Calculated properties

Compound  System  Method  Remark  Dissociation energy at 0 K [eV]
AsO$_2$⁻ + Br dissociation channel of isolated AsO$_2$Br⁻  -  ωB97M-V//ωB97X-D3(BJ)  not checked against measurements  1.50
gas-phase dissociation SiF3(SMe)⁻ (in loosely held pieces) → SiF3 + SMe⁻  -  ωB97M-V//ωB97X-D3(BJ)  not checked against measurements  2.94
dissociation of gaseous SnCl$_2$(NH$_2$)⁻ into SnCl$_2$ and NH$_2$⁻  -  ωB97M-V//ωB97X-D3(BJ)  not checked against measurements  4.00
the gas-phase dissociation Htfac⁺ (rearranged) → CH3C(O)CHC(CF2)OH + F⁺  parent molecule: trifluoroacetylacetone (enol)  ωB97M-V//ωB97X-D3(BJ)  not checked against measurements  13.02
Br loss from SiFBr$_3$⁺ to give SiFBr$_2$⁺ in the gas phase  -  ωB97M-V//ωB97X-D3(BJ)  not checked against measurements  1.17
the gas-phase dissociation RuCl2(OH)⁻ → RuCl(OH) + Cl⁻  -  ωB97M-V//ωB97X-D3(BJ)  not checked against measurements  2.10
gas-phase dissociation GeCl(NMe2)2⁻ → GeCl(NMe2) + NMe2⁻  -  ωB97M-V//ωB97X-D3(BJ)  not checked against measurements  2.88
gas-phase dissociation Ru(PhEt)(C4H6)⁺ → Ru(PhEt)⁺ + 1,3-C4H6  PhEt: ethylbenzene, ligand: butadiene  ωB97M-V//ωB97X-D3(BJ)  not checked against measurements  3.26